Simulation summary

compound & space group & functional & theoretical band-gap energy [eV] \\
\hline
La$_2$NiPtBi$_2$ & No. 115 & WC & 0.00 \\